At the DFT-PBEsol level, rhombohedral ScZn2SbO6 (R3) shows an elastic constant C13 of 122.8 GPa, an elastic constant C33 of 253.0 GPa, an elastic constant C44 of 75.03 GPa, a Poisson's ratio (Hill average) of 0.315, a longitudinal speed of sound in a polycrystal of 6.989 km/s and a transverse speed of sound in a polycrystal of 3.636 km/s.
According to SOGGA, rhombohedral InB6As7 (R3) has an elastic constant C13 of 49.21 GPa, an elastic constant C33 of 280.5 GPa, an elastic constant C44 of 86.87 GPa, a Poisson's ratio (Hill average) of 0.191, a Vickers hardness (empirical estimate) of 14.45 GPa and a longitudinal speed of sound in a polycrystal of 6.725 km/s.
At the DFT-PBEsol level, rhombohedral SrNiH6 (R-3m) shows an elastic constant C13 of 26.03 GPa, an elastic constant C33 of 63.37 GPa, an elastic constant C44 of 24.54 GPa, a median energy of the optical transitions of 4.305 eV, a Poisson's ratio (Hill average) of 0.242 and a longitudinal speed of sound in a polycrystal of 4.622 km/s.
According to DFT-PBEsol, tetragonal Ca2HFBr2 (P-4m2) (remark: doubtful: it relaxed to a cell whose proportions differ from the given one's by over 8%) has an elastic constant C13 of 15.05 GPa, an elastic constant C33 of 13.30 GPa, an elastic constant C44 of 15.52 GPa, a Poisson's ratio (Hill average) of 0.194, a longitudinal speed of sound in a polycrystal of 3.505 km/s and a transverse speed of sound in a polycrystal of 2.160 km/s.